Calculated properties

The etch step (*Ge)2(*GeH)Si(OH) + HF(g) + HF(g) → (*Ge)2SiF(OH) + *GeH2 + HF(g) (HF breaking the Si-Ge dimer bond, with a second HF as the proton's relay) on Si0.5Ge0.5(100) with each Si–Ge dimer capped by OH at Si and H at Ge, alternating sides along the row (site: Si, initial bonds: O 1.66 Å, Ge 2.39 Å, Ge 2.39 Å, Ge 2.46 Å, bond broken: 2.46 Å, cell area: 1.22 nm²) was studied in r2SCAN+rVV10 (remark: its k-points omit Γ, so the gap may be too wide; one random arrangement of the alloy), where its highest occupied level of the slab relative to the vacuum level before reaction equals -4.72 eV, its E_LUMO (slab, before reaction, vs. vacuum) equals -3.23 eV, its vacuum-aligned highest occupied level of the product slab, free of gaseous products equals -4.75 eV and its E_LUMO − E_vac of the slab (after the step, any gaseous product desorbed) equals -3.22 eV. Within HSE06, C on N's site next to Li on Al's site in wurtzite AlN [P63mc] (charge -2, spin 1/2, about C3v symmetry, nucleus: Al with 4 N at 1.90 to 1.94 Å, 2.8 Å from the atom with the most spin) (remark: the isotropic part lacks core polarization) is found to have an aluminum-27 A-tensor principal value closest to zero of -6.70 MHz, an aluminum-27 A-tensor principal value ranked second by magnitude of -9.32 MHz and a ²⁷Al principal hyperfine constant Aii (largest in magnitude) of -9.32 MHz. the aqueous cleavage of the Ge-H bond of GeH2(GeH3)-H (a cluster model of germanium) by water (helped by H3PO4) (3 further explicit waters, etchant at 1 mol/L, direct path with no adduct) was studied in ωB97M-V/SMD//B3LYP-D4 (remark: this method missed its lab check), where its ΔG(separated reactants → reactant complex) at 25 °C equals 29.9 kJ mol⁻¹, its ΔGTS relative to the free reactants at 25 °C (Ge–O formed, Ge–H broken, 2 H transferred) equals 155.5 kJ mol⁻¹ and its Gibbs free energy change from the separated reactants to the product complex at 25 °C equals 31.6 kJ mol⁻¹. The reaction H2O(g) + C2H5* → OH* + C2H6(g) (exchange with a surface group; the molecule's H atom bonds to the surface group's C atom, and the rest of the molecule stays on the surface) at a surface Ga atom on otherwise uncovered (11-20) surface of GaN (next to an H-covered N atom, in-plane cell area 1.14 nm²) was studied in ωB97M-V//r2SCAN+rVV10 (remark: not checked against measurements), where its E_ads of the unreacted molecule (negative = bound) equals -1.49 eV, its net reaction energy including product desorption, from separated reactants to separated products equals -0.09 eV, its best-site reaction energy including product desorption, from separated reactants to separated products (best of the sites found) equals -0.89 eV, its pre-desorption reaction energy, from separated reactants to adsorbed products equals -0.65 eV and its desorption energy of the gaseous product equals 0.57 eV. Within LAK on r2SCAN geometries, an O atom (bonded to 3 Ga; 3.51 Å from the defect) at an O vacancy holding one H (charge -1; as H on metal; the missing O was bonded to 3 Ga; nearest metals Ga at 1.7 Å, Ga at 1.8 Å, Ga at 2.2 Å, Zn at 2.9 Å and Ga at 3.1 Å) in amorphous gallium-zinc oxide (2:1 Ga:Zn) (remark: such values missed their lab check; a learned potential made the glass; metals trap two of the electrons) is found to have an electric quadrupole coupling constant C_Q of the O-17 nucleus of 5.51 MHz. An O atom (bonded to 2 In and 2 Zn; 3.39 Å from the defect) at interstitial H (charge +1; as a hydroxyl; nearest metals Zn at 2.4 Å, Zn at 2.5 Å, In at 2.6 Å, In at 2.7 Å and In at 2.7 Å) in amorphous indium-zinc oxide (1:3 In:Zn) was studied in r²SCAN (remark: such values missed their lab check; a learned potential made the glass), where its electric quadrupole coupling constant C_Q of the O-17 nucleus equals 2.67 MHz and its asymmetry parameter η of the electric field gradient tensor equals 0.48. Within r2SCAN+rVV10 on rev-vdW-DF2 geometries, an ordered monolayer of the amine C18H39N (R-NH2 → RNH2*, R = octadecyl) on clean nickel (111) surface (coverage 3.85 molecules nm⁻², 1 per surface cell) (remark: this kind of calculation missed its lab check; such changes were mostly too negative) is found to have a ΔΦ of -2.73 eV. A gain peak (mostly the rock of CH3 bonded to N; the lower in wavenumber of 2 such) in the infrared difference spectrum (after less before, reacting groups only, field normal to the surface, 20 cm-1 line width) of the step Ti(NMe2)4 → Ti(NMe2)3* + NMe2* on bare Ru(0001) (1.0 nm² cell) was studied in r2SCAN+rVV10 (remark: not checked against measurements; the product may have lower forms), where its IR intensity gained per cell (single-line equivalent at equal height) equals 1.5 km/mol. Within r²SCAN, a Zn atom (bonded to 5 O; 2.51 Å from the defect) at an O vacancy holding one H (charge +1; as H on metal; the missing O was bonded to 1 In, 2 Ga and 1 Zn; nearest metals Ga at 1.9 Å, In at 2.4 Å, Zn at 2.5 Å, Ga at 2.6 Å and Ga at 3.5 Å) in amorphous In-Ga-Zn-O (In:Ga:Zn = 3:2:1) (remark: such values missed their lab check; a learned potential made the glass) is found to have a ⁶⁷Zn quadrupole coupling constant (C_Q) of 26.1 MHz and an asymmetry parameter η of the electric field gradient tensor of 0.43. Within r2SCAN+rVV10, atomic N adsorbed on hydroxylated α-Al2O3(0001), with 5.1 terminal OH and 5.1 bridging OH per nm² (coverage of 0.73 nm⁻²) (remark: not checked against measurements; at best metastable, as a reacted form is lower in r2SCAN+rVV10) is found to have an Ead (negative values indicate attraction to the surface) of -0.13 eV and an adsorption energy E_ads, with ½ E(N2) as the adsorbate reference of 4.67 eV. Within r²SCAN, a native N atom near the interface of Si4O5N2 on Si(001) (0.1 Å into the amorphous Si4O5N2 from interface 2, total charge +1, reaction: H in a bond of the channel → H on the interface's N) (remark: one path at one site in one model; the reactants have a lower arrangement; only H's modes are counted; not checked against measurements) is found to have a ZPE correction to Ea,fwd with ordinary hydrogen (protium) of -0.052 eV, a zero-point correction to the forward migration or reaction barrier for ²H of -0.037 eV, a ZPE correction to the reverse activation energy (H) of -0.185 eV, a ΔE_ZPE,rev (D) of -0.131 eV, a ZPE correction to the reaction energy (H) of 0.133 eV and a reaction ZPE change, products minus reactants, with D of 0.094 eV. An In atom (bonded to 5 O at 2.09 to 2.17 Å) in amorphous indium-gallium oxide (2:1 In:Ga) (quenched structure 5, no defects) was studied in LAK on r2SCAN geometries (remark: such values missed their lab check, which had only other elements; a learned potential made the glass), where its ¹¹⁵In NQCC (C_Q) equals -147 MHz. One Ar atom in amorphous SiOₓ with x = 1.5 (modelled as Si44O66) (at one cell's bottleneck, in a ring of 7 Si and 5 O atoms, centred 1.96 Å from the nearest atom of the undisturbed glass, closest contact Ar to O 2.54 Å) was studied in r2SCAN+rVV10 (remark: not checked against measurements; the glass is a bond-switching model), where its permeation activation energy EP (maximum along the most favorable pathway through the glass, measured from the free gas) equals 1.62 eV, its migration energy Em (deepest site to the peak of the lowest-barrier path across the glass) equals 1.88 eV and its zero-point energy correction to the permeation barrier equals 0.03 eV. Within r2SCAN+rVV10, a free-standing (001) film of 6 cation layers cut from monoclinic (P21/c) ZrO2 (2×1 cell, bare, doped with 1 Be for Zr and 1 O vacancy per 54 Å² cell, dopants in the outermost cation layer) (remark: not checked against measurements) is found to have an ECN_av(Be) of 2.9, a mean Be bond distance of 1.553 Å, a mean net atomic charge of Be from Bader analysis of 1.72 e, a shortest Be–vacancy distance d(Be–V_O) of 2.78 Å and an average change in the vectors between bonded atoms far from any dopant of 0.01 Å. The band of the rock of CH3 bonded to C (mixed with the skeletal bend at C bonded to two C and O; 8 modes per cell) at the reacting site after the step Si-H* + Ir(acac)3 → Si-Ir(acac)2* + Hacac on (2×1)-reconstructed Si(100) surface with each dimer atom capped by a single H (1.2 nm² supercell) was studied in rev-vdW-DF2 (remark: the product may have lower forms), where its intensity-weighted average harmonic wavenumber equals 999 1/cm. Within r2SCAN+rVV10//rev-vdW-DF2, the reaction HCOOH* → HCO* + OH* on Rh(111) precovered with 1.9 (MeCp) per nm² (1.57 nm² surface supercell) (remark: the same calculation in rev-vdW-DF2 missed its lab check on clean surfaces' barriers; the slab's lower magnetic state isn't used; the clean surface's cell may differ in width) is found to have a ΔΔE_TS (covered − clean, each vs. gas phase) of -0.03 eV. Cd2Cu9Ca [P4/mbm, tetragonal] (after r2SCAN structural relaxation) was studied in r2SCAN + spin-orbit coupling + Boltzmann transport with a constant mean free path (remark: not checked against measurements), where its three-axis-averaged transverse orbital Δρ/ρ(0) at Bℓ = 100 T nm (ℓ the mean free path) equals 9.7 %, its three-axis-averaged transverse orbital Δρ/ρ(0) at Bℓ = 1000 T nm (ℓ the mean free path) equals 150 %, its orbital magnetoresistance with field parallel to current (average of three axes, B times mean free path = 100 T nm) equals 4.6 % and its orbital magnetoresistance with field parallel to current (average of three axes, B times mean free path = 1000 T nm) equals 43 %. An O atom (bonded to 2 Ga and 1 Zn; 1.76 Å from the defect) at an O vacancy holding two H (charge +2; as one H on metal and a hydroxyl; the missing O was bonded to 1 In, 1 Ga and 1 Zn; nearest metals Ga at 1.7 Å, In at 2.3 Å, Zn at 2.4 Å, In at 3.3 Å and Zn at 3.4 Å) in amorphous In-Ga-Zn oxide (In:Ga:Zn = 2:1:2) was studied in r²SCAN (remark: such values missed their lab check; a learned potential made the glass), where its electric quadrupole coupling constant C_Q of the O-17 nucleus equals 3.40 MHz and its asymmetry parameter η of the electric field gradient tensor equals 0.48. Within RPBE//r2SCAN+rVV10, the removal of one surface atom as TaO(g) on initially bare cubic TaN(100), after replacing 10.4 N per nm² by 2 O each (surface unit cell of 0.77 nm²) (remark: not checked against measurements; a rebuilt layer, which a real surface needn't reach; an upper bound; r2SCAN+rVV10's magnetism here may be an artefact; the slab may be too thin; the starting surface has a lower form) is found to have a ΔE_removal at the most favorable site found, with any ligands drawn from the surface of 6.37 eV. An O atom (neighbours Ga at 1.97 Å (which has 5 O), In at 2.24 Å (4 O), In at 2.24 Å (6 O), In at 2.28 Å (5 O); 2.61 Å from the defect) at an O vacancy (charge 0; the missing O was bonded to 3 In and 1 Ga; nearest metals In at 1.7 Å, In at 2.0 Å, Ga at 2.4 Å, In at 2.7 Å and In at 3.6 Å) in amorphous indium-gallium oxide (3:1 In:Ga) was studied in HSE06 on r2SCAN geometries (remark: such values missed their lab check; a learned potential made the glass), where its electric quadrupole coupling constant C_Q of the O-17 nucleus equals -1.36 MHz and its asymmetry parameter η of the electric field gradient tensor equals 0.77. A La atom occupying a B lattice site in BN [F-43m, cubic] (charge state +2) was studied in HSE06 (remark: from a small supercell, whose images affect the defect strongly), where its minimum principal value of the onsite force-constant tensor Φii of the lanthanum atom equals 31.4 eV/Å², its on-site IFC of La (intermediate axis) equals 31.4 eV/Å² and its on-site force constant of La along the stiffest direction equals 69.3 eV/Å². A surface F atom (bonded to 2 Hf; 3.1 Å below the adsorbate-free surface's top heavy atom) beside intact adsorbed AlCl3 on fluorinated m-HfO2(-111) at a coverage of 18.3 F atoms nm⁻² (surface coverage 0.76 nm⁻²) was studied in r2SCAN+rVV10 (remark: the surface is metastable, as it has a lower form; a bond of the surface opens), where its min. F-Hf bond distance equals 2.06 Å and its max. F-Hf bond distance equals 2.08 Å. diffusion of the pair of substitutional S and a vacancy on Al sites along the Σ11 (113)[1-10] symmetric tilt grain boundary in L12 Al3Sc was studied in RPBE (remark: not checked against measurements), where its E_segr vs the same defect in bulk Al3Sc (<0 = bound) equals -0.76 eV. the gas-phase ligand exchange Ti(CH3)3F + Al(CH3)3 → Ti(CH3)4 + Al(CH3)2F was studied in collision-limit rate theory on ωB97M-V//ωB97X-D3(BJ) (remark: not checked against measurements; no saddle was found, and the real rate may be far lower), where its log10 of the upper-bound bimolecular rate constant in cm³/(molecule·s) at 100 °C (high-pressure limit) equals -13.8, its log10 of the upper-bound bimolecular rate constant in cm³/(molecule·s) at 200 °C (high-pressure limit) equals -12.8, its log10 of the upper-bound bimolecular rate constant in cm³/(molecule·s) at 300 °C (high-pressure limit) equals -12.2 and its log10 of the upper-bound bimolecular rate constant in cm³/(molecule·s) at 400 °C (high-pressure limit) equals -11.7. wurtzite GaN with Mg on 16.7% of the cation sites and Sn on 16.7% of the cation sites (stress-free, one quasi-random Ga32Mg8Sn8N48 cell, uniform polarization reversal through the layered hexagonal structure) was studied in r²SCAN (remark: not checked against measurements), where its polarization switching barrier equals 352.8 meV per formula unit, its ΔE between final and initial polarization states, E_final − E_initial, with dopants kept on their original sites equals -1.0 meV per formula unit and its spontaneous polarization Ps (half the switched charge along c) equals 125.6 μC/cm². The Zn–H complex (Zn(Ga)–H(i)) in CuAu-I ordered GaInAs2 [P-4m2, tetragonal] (In and Ga in alternate (001) planes (the real alloy is mostly random), charge 0, Cs symmetry, local vibrational mode: the 2nd highest of 3, a bend or wag of H across its bond to As) was studied in RPBE at r2SCAN's lattice, where its harmonic frequency calculated in the 64-atom host supercell with one k-point equals 509 1/cm. the aqueous [Zr(C6H12NO3)(OH)(H2O)] complex (distorted octahedral, singlet, ligand bound by 3 alcohol O and 1 amine N; ligand, in any protonation state: triethanolamine) was studied in ωB97M-V/SMD//B3LYP-D4 with no outer waters, where its lowest Wiberg bond order from Zr to the ligand's alcohol O equals 0.76, its highest Wiberg bond order from Zr to the ligand's alcohol O equals 0.77, its Wiberg bond index between Zr and the amine N of the ligand equals 0.22, its WBI of the Zr–O(hydroxide) bond equals 0.84 and its zirconium–water Wiberg bond order (WBO) equals 0.26. ZrO2 in the polar orthorhombic phase (space group Pca2_1, No. 29) with uncompensated V_O on 3.12% of O sites (film normal (111), 0% biaxial strain, Zr32O62 supercell, collective polarization reversal by polar-spacer layer role swap) was studied in PBEsol (remark: not checked against measurements), where its polarization switching barrier equals 45.0 meV per formula unit, its ΔE between final and initial polarization states, E_final − E_initial, with dopants kept on their original sites equals 13.0 meV per formula unit and its spontaneous polarization Ps (half the switched charge along c) equals 56.1 μC/cm². Within harmonic transition-state theory on RPBE//rev-vdW-DF2, the reaction Ir(hfac)(CO)2* → Ir(hfac)(CO)* + CO* on Ir(111) precovered with 4.3 C2H5 per nm² (1.61 nm² cell, hfac: hexafluoroacetylacetonate) (remark: may be too fast, as any rise to the separated fragments isn't counted; the reactant is unbound in this method, so this means little) is found to have a log₁₀ of the forward rate constant kf (s⁻¹) at 200 °C of 9.9, a log₁₀ of the forward rate constant kf (s⁻¹) at 300 °C of 10.5 and a log₁₀ of the forward rate constant kf (s⁻¹) at 400 °C of 10.9. Within r2SCAN on r2SCAN+rVV10 geometries, the reaction Ga-O + NH3 → Ga-NH2 + H-O of one molecule with one Ga-O bond in amorphous InGaZnO4 (at one 1.84 Å bond picked as typical, with the attacked Ga bonded to 4 O, and the leaving O to 2 Ga and 1 Zn at angles of 111° and 113° to the bond) (remark: barely checked against measurements; a learned potential made the glass; other bonds change too; probably about 0.2 eV too low, to judge by coupled cluster on molecules; the search is unsure in glasses with a metal; the attacked bond doesn't fully break) is found to have a TS energy (relative to the isolated molecule and bare glass) of 2.90 eV. Within r2SCAN+rVV10, polar orthorhombic (Pca21) Hf0.5Zr0.5O2 with Sr on 3.12% of the cation sites and compensating vacancies on 1.56% of the O sites ((111) film at 0% biaxial strain, one quasi-random Zr16Hf15SrO63 cell, lowest unconstrained path found for polarization reversal in 32 formula units) (remark: not checked against measurements) is found to have a polarization switching barrier of 47.3 meV per formula unit. Within r2SCAN on r2SCAN+rVV10 geometries, an N atom (bonded to 2 C and Zr, and to Zr of the surface; one of 2 alike) of intact adsorbed Zr(NMe2)4 on pristine (-111) facet of m-ZrO2 (surface coverage 0.75 nm⁻²) (remark: at best metastable, as a reacted form is lower) is found to have a ground-state QTAIM charge of N of -1.32 e, a Bader charge on N in the core-hole state, including the charge of the hole of -1.22 e, an increase in the adsorbate's Bader electron population with the core hole (an overestimate of the charge transfer) of 0.22 and a CLS_max − CLS_min for N 1s over like atoms (initial state) of 0.28 eV.